Simulation summary

compound  space group  system  theory  calculated minimum direct energy gap [eV]
ZrSi₂O₆  No. 21  -  DFT-PBEsol  5.228
LiPN₂  No. 122  -0.5% (001) biaxial strain  DFT-r2SCAN  5.161